DFT results

* beta-Si3N4 (P63/m), Fe on Si's site, charge 0, spin 2, about Cs symmetry, nucleus: N with 2 Si at 1.73 Å and 1 Fe at 1.83 Å, 1.83 Å from the atom with the most spin: HSE06 (remark: the ground state is unsure) isotropic ¹⁴N hfcc 3.77 MHz, axial part b of the ¹⁴N hyperfine interaction (A∥ = a_iso + 2b) 1.93 MHz, e²Qq/h (¹⁴N) -1.71 MHz, EFG asymmetry parameter η 0.33, net spin within the atom's Voronoi cell 0.106 electrons, l = 0 projected spin population in the atom's PAW sphere 0.005 electrons